Simulation summary

DFT-PBE predicts that Co₂PtPd (Cmmm, orthorhombic) (uniaxial ε_[001] = +2%, ε⊥ = 0) has a magnetic moment of 1.1 μB/atom.
SCAN gives alpha-MoB2 (P6/mmm) (+0.75% shear strain between [0001] and [11-20]) a DOS near EF (about ±0.2 eV) of 0.472 states/eV per atom, a mean Fermi speed of 6.786 10⁵ m/s, a strain energy of 0.220 meV per atom and a shear stress of 1.098 GPa.
DFT-PBE predicts that epsilon-CoSi has a volume of 11 Å^3/atom.
LAK predicts that a freestanding sheet of WMoS₄ has an electron affinity of 4.0 eV.
DFT (LDA) predicts that W₂MoO₉ (Cmmm, orthorhombic) has a volume of 14 Å^3/atom.
DFT-PBE predicts that TiSi₂O₆ (C222, orthorhombic) has a volume of 16 Å^3/atom.
DFT-r2SCAN gives Lu₂O₃ (P-4m2, tetragonal) a G_VRH of 49.07 GPa, a VRH Young's modulus of 130.5 GPa, an elastic constant C11 of 212.0 GPa, an elastic constant C12 of 127.6 GPa and an elastic constant C13 of 57.96 GPa. Experimentally, Lu2O3 (Ia-3) has a Young's modulus of 204 GPa. Experimentally, Lu2O3 (Mn2O3 type, Ia-3) has a shear modulus of 69.31 GPa (polycrystal, 293 K, 96% dense, resonance).
RPBE gives RbLiSr2Cl6 (P4/mmm) (at 3 GPa) a conduction-band effective mass of 0.61 m0.